Computed values

rutile SnO2, Cd_Sn defect, charge 0, spin 1, about D2h symmetry, nucleus: O with 2 Sn at 2.04 Å and 1 Cd at 2.12 Å, 3.02 Å from the atom with the most spin, mean of 2 alike
functional: PBEsol on HSE06 geometries
isotropic hyperfine interaction with the oxygen-17 nucleus: -16.3 MHz
¹⁷O anisotropic hfi parameter (A∥ − a)/2: -14.4 MHz
¹⁷O nuclear quadrupole coupling e²Qq/h: 7.76 MHz
integrated spin magnetization in the atom's Voronoi volume: 0.184 electrons